formula & space group & case & theory & remark & result \\
\hline
dissociative (e,2e) reaction of gas-phase SiCl(OH)3 leading to neutral Si(OH)3 and the Cl⁺ ion & - & - & r2SCAN-D4//ωB97X-D3(BJ) & not checked against measurements & minimum energy thermochemically required for the reaction at 0 K 17.98 eV \\
amorphous InGaZnO4 of low density (5.53 g/cm³) & - & O atom (bonded to 2 In, 1 Ga and 1 Zn; 3.20 Å from the defect) at an O vacancy (charge 0; the missing O was bonded to 1 In, 1 Ga and 1 Zn; nearest metals Ga at 1.5 Å, Zn at 1.7 Å, In at 2.1 Å, Ga at 2.8 Å and Ga at 3.3 Å) & r2SCAN meta-GGA & not checked against measurements; a learned potential made the glass; with the core hole its sign may differ & initial-state O 1s core-level binding energy shift relative to the O average in the defect-free film 0.23 eV; initial-state O 1s core-level binding energy shift relative to the same atom in the defect-free structure -0.04 eV \\
non-crystalline In–Ga–Zn oxide with [In]:[Ga]:[Zn] = 1:4:1 & - & Ga atom (with a share of the trapped electrons; neighbours O at 1.91, 1.94, 2.10 and 2.25 Å; nearest metal Ga at 2.96 Å; 1.5 Å from the defect) at an O vacancy (charge 0; the missing O was bonded to 3 Ga; nearest metals Ga at 1.5 Å, Ga at 1.7 Å, Ga at 2.3 Å, Ga at 3.1 Å and Zn at 3.1 Å) & r2SCAN meta-GGA & such values missed their lab check; a learned potential made the glass & ⁷¹Ga C_Q -22.2 MHz; quadrupolar asymmetry parameter ηQ 0.38 \\
non-crystalline In–Ga–Zn oxide with [In]:[Ga]:[Zn] = 4:2:3 & - & O atom (bonded to 2 In and 2 Zn; 3.34 Å from the defect) at an O vacancy holding one H (charge -1; as H on metal; the missing O was bonded to 2 In and 2 Ga; nearest metals In at 1.5 Å, Zn at 1.7 Å, In at 2.3 Å, Ga at 2.8 Å and Ga at 3.7 Å) & LAK on r2SCAN geometries & such values missed their lab check; a learned potential made the glass; metals trap two of the electrons, and in HSE06 such forms are almost never as stable as charge +1 & C_Q (e²qQ/h) of ¹⁷O -1.53 MHz \\
saddle point for the gas-phase MoO2F2 + BCl3 → MoO(BCl2O)ClF2 addition & - & singlet path & ωB97X-D3(BJ) & - & r(B–Cl) for the bond being broken 1.82 Å; Mayer bond index of the breaking B···Cl bond 1.03; r(Mo–Cl) for the bond being formed 2.85 Å; BO_Mayer(Mo–Cl) of the forming bond 0.35; r(B–O) for the bond being formed 2.05 Å; BO_Mayer(B–O) of the forming bond 0.28 \\
pre-abstraction complex for MoOF4 + H → MoOF3 + HF (gas phase) & - & doublet & r2SCAN-D4//ωB97X-D3(BJ) & not checked against measurements & H(298 K) − ΣH(free reactants, 298 K) 0.6 kJ/mol \\
1,3-diisopropyltriazene adsorbed on hydroxylated α-Al2O3(0001), with 15.3 bridging OH per nm² & - & coverage 0.73 per nm², intact & RPBE-D3//r2SCAN+rVV10 & not checked against measurements & adsorption energy (negative if bound) -1.13 eV \\
the first intermediate in the aqueous cleavage of the Si-Ge bond of Si(OSiH3)3-GeH3 (a cluster model of SiGe under its native oxide) by F⁻ & - & 3 further explicit waters, etchant at 1 mol/L, associative path; at this point: adduct & ωB97M-V/SMD//B3LYP-D4 & - & WBI(Si–Ge_leaving) 0.85; intrinsic atomic orbital partial charge on the central silicon atom 1.57 e; IAO charge q(Ge) of the leaving atom 0.12 e; Wiberg bond index of the newly formed Si–F bond 0.45 \\
PhMe adsorbed on Mo(110) & - & - & rev-vdW-DF2 & - & adsorption-induced change in zero-point energy -0.1 eV; q_ads (Bader) -0.97 e; work-function difference between the surface with and without the adsorbate, one adsorbate per 1.12 nm² -0.73 eV; highest-frequency harmonic mode of the adsorbate 3070 1/cm \\
gas-phase reaction CHCF → CHC + F & - & - & rev-vdW-DF2//PBE0-D3(BJ) & not checked against measurements & reaction enthalpy ΔrH at T = 298 K 580.2 kJ/mol \\
the aqueous equilibrium [Cu(C2H3N3)(H2O)5]²⁺ + C2H3N3 ⇌ [Cu(C2H3N3)2(H2O)3]²⁺ + 2 H2O & - & ligand, in any protonation state: 1,2,4-triazole & ωB97M-V/SMD//B3LYP-D4 with 12 explicit outer waters & this method missed its lab check; the method's mean absolute error on like measurements is 1.8 log units & log10 of the stability constant at 25 °C 4.6; standard free energy of reaction (ΔG°_r, 25 °C) -26.1 kJ/mol \\
interstitial hydrogen in amorphous indium zinc oxide (In:Zn = 2:1) & - & - & HISS & a learned potential made the glass; not checked against measurements; some of its traps are shallow in r2SCAN, and may ionise in a larger cell & standard deviation over samples of the +1/-1 transition level, between each charge's most stable site 0.14 eV \\
3R-MoS2 & R3m & Ni on Mo's site, in the growth that favours it most, with chemical potentials relative to the elements of -0.71 eV for Ni and -2.27 eV for Mo & r2SCAN+rVV10 with HSE06 band edges & an unsure finite-size correction; not checked against measurements & defect formation energy at the valence band maximum (q = -3) 6.50 eV; defect formation energy at the valence band maximum (q = -4) 8.41 eV \\
reaction of VOCl3 with Si2H6 to form VO(SiH3)Cl2 and SiH3Cl in the gas phase & - & - & PW6B95-D3(BJ)//ωB97X-D3(BJ) & not checked against measurements; a species has a lower, rearranged form & enthalpy change of the reaction at 298 K 12.0 kJ/mol \\
an isolated pair of neutral Cl and Hg atoms & - & lowest electronic state found, relative to the separate atoms & scalar-relativistic ωB97M-V & not checked against measurements & interaction potential at an internuclear distance of 0.7 Å 644.7 eV; interaction potential at an internuclear distance of 0.8 Å 387.8 eV; interaction potential at an internuclear distance of 0.9 Å 237.8 eV; interaction potential at an internuclear distance of 1 Å 149.8 eV; interaction potential at an internuclear distance of 1.1 Å 96.66 eV; interaction potential at an internuclear distance of 1.2 Å 63.20 eV \\
H atom adsorbed on the clean Nb(110) surface & - & coverage 0.81 per nm² & vdW-DF2 & - & shortest H-Nb bond length between adsorbate and surface 2.06 Å \\
hydroxylated monoclinic ZrO2(-111) facet bearing 4.5 bridging OH groups per square nanometer & - & reaction [C4H10O3P]H* + HfCl4 → [C4H10O3P]HfCl3* + HCl at a full inhibitor layer of butylphosphonic acid (bound by BuPO3H2 + OH* → PC4H10O3* + H2O; 4.5 per nm²), less one molecule per cell,, 1.33 nm² cell & ωB97M-V//r2SCAN+rVV10 & not checked against measurements; a chelated product may be lower; the reference layer relaxed to a lower form & reaction energy including product desorption, relative to the separated reactants -1.07 eV \\
the gas-phase silylation Ir(acac)(CO)2 + SiH2Cl2 → Ir(SiHCl2)(CO)2 + Hacac & - & Hacac: acetylacetone (enol), acac: acetylacetonate & ωB97X-D3(BJ) & - & d(Ir-O) for the reacting bond of reactant 1 2.04 Å; Ir-O Mayer BO (reacting bond, reactant 1) 0.94; Ir Hirshfeld charge (first reactant) 0.09 e; length of the hydrogen–silicon bond that reacts in the second reactant 1.47 Å; Mayer bond order of the reacting H-Si bond in the second reactant 0.94 \\
hydroxylated rutile SnO2(110), with 4.7 terminal OH and 4.7 bridging OH per nm², after replacing 0.8 OH per nm² by Cl & - & 1.29 nm² cell & r2SCAN+rVV10 & sensitive to the slab's thickness & E_VBM − E_vac for the upper half of the slab -7.60 eV; E_CBM − E_vac for the slab's top half -5.40 eV \\
reaction Rh(C2H4)(Cp)* → Rh(C2H4)* + (Cp)* on Rh(111) & - & - & harmonic transition-state theory on optB88-vdW//rev-vdW-DF2 & the same calculation in rev-vdW-DF2 missed its lab check on barriers; DFT didn't follow the whole path & log10 of the forward rate constant in s⁻¹ at 200 °C 11.7; log10 of the forward rate constant in s⁻¹ at 300 °C 11.9; log10 of the forward rate constant in s⁻¹ at 400 °C 12.1; log10(k_rev/s⁻¹) at 300 °C, per site at unit coverages 8.0 \\
adsorbed Co(CH2CHCH)(CO)3 on Co(0001) & - & - & optB88-vdW//rev-vdW-DF2 & the same calculation in rev-vdW-DF2 missed its lab check & formation energy (reference phases: Co(s), CH4(g), H2O(g), H2(g)) 6.50 eV \\
gaseous Ti(OMe) & - & name: methoxotitanium & ωB97M-V//ωB97X-D3(BJ) & the doublet is spin-contaminated, so the true gap may differ much; a ground state's spin is unsure & electronic energy of the doublet relative to the quartet -0.06 eV \\
cementite-type PPd3 & - & r2SCAN structure, axes c < a < b & PBEsol + Boltzmann transport with a constant mean free path & the same calculation in r2SCAN missed its lab check & weak-field ordinary Hall coefficient at 295 K with the magnetic field along the a axis 0.676 ×10⁻¹⁰ m³/C; normal Hall coefficient at 295 K (low field along b, negative for n-type conduction) -1.93 ×10⁻¹⁰ m³/C; ordinary Hall coefficient R0 in the low-field limit (T = 295 K, H ∥ c, negative for electrons) -0.045 ×10⁻¹⁰ m³/C; ordinary RH at 295 K (low-field limit, directional average, negative if electron-like) -0.432 ×10⁻¹⁰ m³/C \\
wurtzite zinc monoxide & P63mc & Ge dopant on a Zn site, charge +2, no free-carrier scattering, 1e20 defects/cm³ & PBEsol (partly with r2SCAN force constants) + T-matrix and Boltzmann transport & the same calculation in r2SCAN missed its lab check on dopants that give free carriers; the defect's scattering is probably a little low & κ_lat perpendicular to c at 300 K 35.7 W/(m·K); κph(300 K) along c 38.3 W/(m·K) \\
aqueous hydrolysis of the Si-O bond of Si(NH2)3-OSiH3 (SiON cluster model) assisted by H3PO4 & - & 3 further explicit waters, etchant at 1 mol/L, associative path & ωB97M-V/SMD//B3LYP-D4 & this method missed its lab check & free energy ΔG of the fourth reaction intermediate referenced to infinitely separated reactants (adduct, 25 °C) -40.9 kJ/mol; Gibbs energy of the fifth transition state relative to the separated reactants (Si-O forms and H transfer, 25 °C) -19.3 kJ/mol; G_rel of the 5th intermediate (adduct, T = 25 °C, referenced to separated reactants) -86.3 kJ/mol; Gibbs energy of the sixth transition state relative to the separated reactants (Si-O breaks and H transfer, 25 °C) -13.1 kJ/mol; relative Gibbs energy of the post-reaction complex (25 °C, separated reactants as zero) -41.9 kJ/mol \\
Cl on O's site in amorphous Ga-Zn oxide (Ga:Zn = 2:1) & - & at an O site originally bonded to Ga at 1.85 Å, Ga at 2.03 Å, Zn at 2.12 Å, Zn at 2.15 Å & HSE06 (relaxed in HSE06) & a learned potential made the glass; not checked against measurements; one site in one model & reaction energy for filling the oxygen vacancy with ½Cl2 (charge state 0 → +1, Fermi level at the CBM, negative if favorable) -1.69 eV; reaction energy for filling the oxygen vacancy with ½Cl2 (charge state +2 → +1, Fermi level at the CBM, negative if favorable) -2.42 eV \\
elemental silicon-I & - & C-C pair (C_i–C_i), charge -1, spin 1/2, about Cs symmetry, nucleus: Si with 4 Si at 2.32 to 2.36 Å, 5.12 Å from the atom with the most spin, mean of 2 alike & r2SCAN on HSE06 geometries & the isotropic part lacks core polarization & isotropic HFCC of ²⁹Si -18.7 MHz; anisotropic ²⁹Si hyperfine constant b (A∥ = a + 2b) -1.88 MHz \\
single Mo atom adsorbed on the W(110) surface at a biaxial tensile strain of 3% & - & - & r2SCAN+rVV10 & - & nearest W neighbor distance at the minimum-energy binding site 2.44 Å; elevation above the unadsorbed surface's outermost atom at the energetically lowest site 1.79 Å; Bader charge q in the most favorable site -0.13 e; absolute value of the Hirshfeld-projected spin moment on the adatom, most stable site 0.00 Bohr magnetons \\
homogeneous gas reaction MoO2Br2 + BH3 → MoH(O)(BH2O)Br2 (addition route) & - & - & CCSD(T)//ωB97X-D3(BJ) & not checked against measurements; its basis overbinds saddles with such heavy atoms, so the barrier is probably too low & relative enthalpy ΔH of the singlet TS in step 2 of 2 at 298 K (separated reactants as zero) -45.1 kJ/mol \\
the reaction Al(CH3)2(Cp)* → Al(CH3)2* + (Cp)* on Al-terminated Al3Ti(110) & - & - & harmonic transition-state theory on rev-vdW-DF2 & this method missed its lab check on barriers; a reactant or product has no intact minimum & log10(k_rev/s⁻¹) at 300 °C, per site at unit coverages 4.4 \\
non-crystalline In–Ga–Zn oxide with [In]:[Ga]:[Zn] = 5:1:3 & - & In atom (with a share of the trapped electrons; neighbours O at 2.12, 2.14 and 2.30 Å; nearest metal Ga at 2.71 Å; 2.6 Å from the defect) at an O vacancy holding one H (charge -1; as H on metal; the missing O was bonded to 1 Ga and 2 Zn; nearest metals Zn at 2.0 Å, Zn at 2.0 Å, Ga at 2.1 Å, In at 2.6 Å and Ga at 3.3 Å) & r2SCAN meta-GGA & a learned potential made the glass; metals trap two of the electrons, and in HSE06 such forms are almost never as stable as charge +1 & defect-induced increase in the s-electron population of the atom's sphere 0.15 \\
bare Ru(0001) & - & surface Ru atom (bonded to 9 Ru, and to Al and C of the adsorbate; 0.1 Å above the adsorbate-free surface's top heavy atom; one of 2 alike) beside intact adsorbed AlMe2Cl, coverage 0.99 per nm² & r2SCAN on r2SCAN+rVV10 geometries & at best metastable, as a reacted form is lower & ground-state q_Bader(Ru) -0.17 e; q_Bader(Ru) with the core hole (hole charge included) -0.39 e \\